DFT results

Within rev-vdW-DF2, CH4 adsorbed on Ru(0001) precovered with 5.9 I per nm² (1.02 nm² cell) is found to have an adsorbate net charge from Bader charge analysis of -0.03 e, a work function shift upon adsorption of -0.01 eV and a harmonic ν_max of the adsorbate of 3052 1/cm.
Mo((CH3)3CN)2(N(CH3)2)2 adsorbed on Mo(110) precovered with 1.7 N(CH3)2 per nm² (in-plane cell area 1.75 nm²) was studied in rev-vdW-DF2, where its adsorbate net charge from Bader charge analysis equals -1.43 e, its work function shift upon adsorption equals -0.62 eV and its harmonic ν_max of the adsorbate equals 3066 1/cm.
Within r²SCAN+rVV10, SO2(ads) on a-SiO2, OH site density 4.1 /nm² (0.69 intact molecules per nm²) (remark: one small patch, and a learned potential made the glass; the surface is metastable, as it has a lower form; at best metastable, as a reacted form is lower in r2SCAN+rVV10) is found to have a Q_Bader(adsorbate), net of 0.02 e and a change in vacuum level on adsorption of 0.24 eV.